Simulation summary

crystal & system & theory & remark & ¹¹⁵In NQCC (C_Q) [MHz] \\
\hline
a-InGaZnO$_4$ at a low density of 4.75 g/cm³ & In atom (bonded to 5 O at 2.05 to 2.29 Å), defect-free quenched configuration #4 & HSE06 on r2SCAN geometries & such values missed their lab check, which had only other elements; a learned potential made the glass & 378 \\